First-principles data

At the r2SCAN+D3(BJ) level, TiSn₃S₂Se₄Te₂ (P3m1, #156) shows a formation enthalpy of -0.32 eV/atom.
At the TM level, MoNb₅Co₄Ni₂ intermetallic (Imm2, #44) (remark: doubtful: it includes the strain energy of another functional's geometry) shows a formation enthalpy of -0.04 eV/atom.